First-principles data

When the initial uptake of tricarbonyl(trimethylenemethane)ruthenium after the inhibitor acetylacetone (enol) (100 Pa; a full layer wherever it stays) on bare Ru(0001) versus AlN(0001), with NH2 on three in four of the top Al atoms and NH3 on the rest (precursor at 10 Pa) is calculated with transition-state theory on r2SCAN+rVV10 (no better than guessing on published processes) (remark: this method missed its lab check on sticking probabilities; first steps on ideal surfaces, not a film's selectivity; this approach missed its lab check on selectivity; uptake on AlN may be too low; uptake on Ru(0001) is rough), the log10 of the uptake rate on Ru(0001) over that on AlN (150 °C) is 11.9, the log10 of the uptake rate on Ru(0001) over that on AlN (250 °C) is 9.4 and the log10 of the uptake rate on Ru(0001) over that on AlN (350 °C) is 7.7.